CuP2MoSe6 in C2, no. 5; PBEsol+DMFT; maximum PM-phase persistent d-shell moment 2.701 Bohr magnetons; maximum equal-time d-shell moment 2.973 Bohr magnetons
RuCoCuAl in P4mm, no. 99, [001]–[110] shear strain: +3%; PBEsol+DMFT; maximum PM-phase persistent d-shell moment 0.502 Bohr magnetons; maximum equal-time d-shell moment 1.497 Bohr magnetons; quasiparticle mass enhancement 1/Z 1.594
MnVPt6Ni in Fmm2; PBEsol+DMFT; maximum PM-phase persistent d-shell moment 3.566 Bohr magnetons; maximum equal-time d-shell moment 3.736 Bohr magnetons
Ni3Co2 in Cmmm, on the lattice of Rh3Co2; PBEsol+DMFT; maximum PM-phase persistent d-shell moment 1.304 Bohr magnetons; maximum equal-time d-shell moment 1.786 Bohr magnetons; quasiparticle mass enhancement 1/Z 3.296
HfV2Se6 in C2/m, no. 12; PBEsol+DMFT; maximum PM-phase persistent d-shell moment 0.865 Bohr magnetons; maximum equal-time d-shell moment 1.982 Bohr magnetons; quasiparticle mass enhancement 1/Z 1.781
AlCrRh4Ga2 in P4/mmm, no. 123; PBEsol+DMFT; maximum PM-phase persistent d-shell moment 3.504 Bohr magnetons; maximum equal-time d-shell moment 3.726 Bohr magnetons
bismuth manganese trioxide (BiMnO3) in R3m, no. 160; PBEsol+DMFT; maximum PM-phase persistent d-shell moment 3.873 Bohr magnetons; maximum equal-time d-shell moment 4.002 Bohr magnetons
La4RhAg2In in R-3m; PBEsol+DMFT; maximum PM-phase persistent d-shell moment 0.030 Bohr magnetons; maximum equal-time d-shell moment 1.202 Bohr magnetons; quasiparticle mass enhancement 1/Z 1.009
L12 Ni3Ge, pressurized to 9 GPa; PBEsol+DMFT; maximum PM-phase persistent d-shell moment 0.073 Bohr magnetons; maximum equal-time d-shell moment 0.997 Bohr magnetons; quasiparticle mass enhancement 1/Z 1.506
Sn3VSe3Te5 in P3m1, no. 156, keeping the Mo3VSe3Te5 lattice; PBEsol+DMFT; maximum PM-phase persistent d-shell moment 0.592 Bohr magnetons; maximum equal-time d-shell moment 1.939 Bohr magnetons; quasiparticle mass enhancement 1/Z 1.202
ZrTaNb6 in Amm2, no. 38; PBEsol+DMFT; maximum PM-phase persistent d-shell moment 0.162 Bohr magnetons; maximum equal-time d-shell moment 1.755 Bohr magnetons; quasiparticle mass enhancement 1/Z 1.098
ZnPt4Ni2Pd2 in Imm2, on the lattice of MgPt4Ni2Pd2; PBEsol+DMFT; maximum PM-phase persistent d-shell moment 0.452 Bohr magnetons; maximum equal-time d-shell moment 1.051 Bohr magnetons; quasiparticle mass enhancement 1/Z 1.587